First-principles data

At the EAM (force field) level, Co<sub>2</sub>CuNi (I-4m2) shows a lowest zone-center optical phonon frequency (negative if imaginary) of 195.5 cm⁻¹. At the PBEsol level, IMgSbSe<sub>2</sub> (C2/m) shows a lowest zone-center optical phonon frequency (negative if imaginary) of 40.32 cm⁻¹. At the SevenNet-0 (machine-learned potential) level, Mg<sub>4</sub>Rh<sub>5</sub>Sc (P4/mmm) shows a lowest zone-center optical phonon frequency (negative if imaginary) of 58.94 cm⁻¹. According to PET-MAD-S 1.6 (machine-learned potential), GaRu<sub>2</sub>Sc<sub>3</sub> (P4/mmm) has a lowest zone-center optical phonon frequency (negative if imaginary) of 92.61 cm⁻¹. At the PET-OMat-S (machine-learned potential) level, Co<sub>4</sub>Fe (P-3m1) shows a lowest zone-center optical phonon frequency (negative if imaginary) of 36.21 cm⁻¹. At the EAM (force field) level, Co<sub>2</sub>Mo (P6<sub>3</sub>/mmc) shows a lowest zone-center optical phonon frequency (negative if imaginary) of 40.63 cm⁻¹. At the PET-OMat-S (machine-learned potential) level, Cu<sub>2</sub>NiPd<sub>3</sub> (P4/mmm) shows a lowest zone-center optical phonon frequency (negative if imaginary) of 103.4 cm⁻¹. At the PET-OMAD-S (machine-learned potential) level, Hf<sub>4</sub>IrRu<sub>3</sub> (I4/mmm) shows a lowest zone-center optical phonon frequency (negative if imaginary) of 90.02 cm⁻¹. At the PBEsol level, FeHf<sub>2</sub>V<sub>3</sub> (P6<sub>3</sub>/mmc) shows a lowest zone-center optical phonon frequency (negative if imaginary) of 77.19 cm⁻¹. At the PET-OMat-S (machine-learned potential) level, CaNi2O5 (Pmmn) shows a lowest zone-center optical phonon frequency (negative if imaginary) of 79.15 cm⁻¹. According to PBEsol, HfP<sub>2</sub>Sc (R-3m) has a lowest zone-center optical phonon frequency (negative if imaginary) of 160.0 cm⁻¹. According to PBEsol, Hf<sub>2</sub>Mg<sub>2</sub>Pt<sub>3</sub> (R-3m) has a lowest zone-center optical phonon frequency (negative if imaginary) of 70.93 cm⁻¹. According to PBEsol, GePt<sub>4</sub>Y (Pmma) has a lowest zone-center optical phonon frequency (negative if imaginary) of 47.37 cm⁻¹. At the PBEsol level, CGaHfTa (P-3m1) shows a lowest zone-center optical phonon frequency (negative if imaginary) of 58.29 cm⁻¹. According to PET-OMat-S (machine-learned potential), Fe<sub>5</sub>Pd<sub>4</sub>Pt (P4/mmm) has a lowest zone-center optical phonon frequency (negative if imaginary) of 48.34 cm⁻¹. At the PBEsol level, AgCu<sub>2</sub>Ru (P3m1) shows a lowest zone-center optical phonon frequency (negative if imaginary) of 63.95 cm⁻¹.